DFT results

We ran r²SCAN+rVV10 on (111)-oriented polar orthorhombic Hf0.5Zr0.5O2 (space group Pca2_1) between short-circuited (0001)-oriented ruthenium electrodes (6 cation planes thick, ordered alloy, hcp Ru strained to fit the film, abrupt single-domain model, polarization counted from cubic fluorite, with 1/2 H added for each outermost cation at its top interface, polarized away from the top interface, planes counted from the interface that the polarization points away from) (remark: not checked against measurements) and found that its mean QTAIM charge of the cations in cation plane 1 is 2.60 e, its mean QTAIM charge of the cations in cation plane 2 is 2.67 e, its mean QTAIM charge of the cations in cation plane 3 is 2.67 e, its mean QTAIM charge of the cations in cation plane 4 is 2.67 e, its mean QTAIM charge of the cations in cation plane 5 is 2.67 e and its mean QTAIM charge of the cations in cation plane 6 is 2.52 e.